Calculated properties

rev-vdW-DF2 predicts that the reaction (Cp)* → CHCHCHCHCH* on Si-terminated C49-TiSi2(021) (axes a < c < b) has a transition-state C–C bond length for the bond being broken of 2.21 Å, an imaginary frequency of the transition state (magnitude, rigid slab) of 283 cm-1, a net Bader charge of the adsorbate at the transition state of -2.12 e and a ZPVE correction to the forward barrier height of -0.13 eV. rev-vdW-DF2 on r²SCAN+rVV10 geometries predicts that the reaction Si-CH3 + HF → Si-F + CH4 of one molecule with one Si-CH3 bond in amorphous SiCN:H dielectric whose H atomic fraction is 39% (represented by Si36N22C28H54) (lowest value found among bonds of this type) (remark: barely checked against measurements; the glass is a bond-switching model; probably about 0.2 eV too low, to judge by coupled cluster on molecules) has a barrier height ΔE‡ relative to the infinitely separated molecule and glass of 1.01 eV. RPBE + dilute-defect thermodynamics predicts that a missing Al atom (V_Al) in Al2La in Fd-3m, #227 (remark: not checked against measurements) has an effective defect formation energy in the stoichiometric compound at low temperature of 1.28 eV. DFT (r2SCAN) gives interstitial H in amorphous In-Ga oxide (In:Ga = 3:1) (charge +1, as a hydroxyl whose O is bonded to Ga at 2.00 Å, In at 2.14 Å, with the next O 1.89 Å from H) (remark: a learned potential made the glass; this method's wavenumbers just missed their lab check) a harmonic vibrational frequency of the O-H stretch of 3468 cm-1, an O–H bond length of 0.979 Å and a H Bader charge of 0.60 e. HSE06 (relaxed in HSE06) gives hydrogen interstitial (H_i) in a-In-Ga-Zn-O with In:Ga:Zn = 2:3:1 (174-atom model no. 3, EF = E_CBM, chemical potential from ½H2) (remark: a learned potential made the glass; not checked against measurements) a lowest defect formation energy over all sites, charge state +1 of -0.69 eV, a lowest formation energy over sites at charge -1, considering only hydride configurations at -1 of 0.55 eV and a lowest formation energy over all sites for a hydroxyl next to two trapped electrons at charge -1 of -0.11 eV. ωB97M-V//r²SCAN+rVV10 predicts that the reaction SiH4(g) + Cl* → H* + SiH3Cl(g) (exchange with a surface group; the two bonds swap partners) at a surface Ge atom on Cl-covered Ge(001)-2×1 (2.56 nm² surface cell) (remark: not checked against measurements) has a surface reaction barrier from the adsorbed reactant, E_act of 1.28 eV, a ΔETS with reactants at infinite separation as reference of 1.11 eV, an Ea,rev (from adsorbed products) of 1.68 eV and a max(Ej − Ei) over all states i and later states j of the reaction path, including the desorbed state of 1.28 eV. DD-r²SCAN gives a technetium-on-gallium substitution in ZnGaInO4 in P2/m, #10 (no cation disorder, lowest-energy defect geometry at each charge) (remark: the supercell may bias an open shell's anisotropy; not checked against measurements) a slope of the defect formation energy versus biaxial strain in the (001) plane (tensile positive) for charge state 0 of -113 meV/% and a formation energy change per unit tensile strain under [100] uniaxial stress, defect charge 0 of 2 meV/%. hybrid DFT (HSE06) predicts that N-decorated O vacancy near the interface of amorphous HfO2 on amorphous InGa3Zn2O8 (6.3 Å deep in a-InGa3Zn2O8, measured from interface 1) (remark: one site in one model) has a total spin magnetic moment (q = -1) of 0.00 Bohr magnetons, a shortest bond length of the N atom, to Ga, charge state -1 of 1.863 Å and an IAO-based partial atomic charge on N at total charge -1 of -1.05 e. scalar-relativistic ωB97M-V gives a pair of neutral Br and Nb atoms in vacuum (lowest-energy state found, zero impact parameter, as a function of c.m. collision energy) (remark: not checked against measurements) a r_min(E = 1 eV) of 1.856 Å, a r_min(E = 3 eV) of 1.784 Å, a r_min(E = 10 eV) of 1.630 Å, a r_min(E = 30 eV) of 1.419 Å, a r_min(E = 100 eV) of 1.144 Å and a r_min(E = 300 eV) of 0.882 Å. ωB97M-V/C-PCM//B3LYP-D4 with no outer waters gives the aqueous equilibrium [Pb(H2O)6]²⁺ + C5H7O2⁻ ⇌ [Pb(C5H7O2)(H2O)3]⁺ + 3 H2O (ligand, in any protonation state: acetylacetonate) (remark: the same calculation in ωB97M-V/SMD missed its lab check) a log10 of the complex formation constant at 25 °C of 19.4. optB88-vdW//rev-vdW-DF2 gives the SiI2* → SiI* + I* step on the Si-terminated IrSi(011) slab (axes b < a < c) (remark: the same calculation in rev-vdW-DF2 missed its lab check) a forward activation barrier from the adsorbed reactant of 0.30 eV and an apparent activation energy relative to the gas-phase reactant of -2.97 eV. optB88-vdW//r²SCAN+rVV10 predicts that the reaction Mo(PhEt)2 → C16H19Mo* + H* (by C-H scission; Mo(PhEt)2 = bis(ethylbenzene)molybdenum) at a full inhibitor layer of 3-hexyne (bound by hexyne → C6H9* + ½ H2; 3.4 per nm²) on clean W(110) (1.48 nm² supercell) (remark: not checked against measurements) has an ETS − EIS, with the adsorbed state as initial state (IS) of 2.21 eV.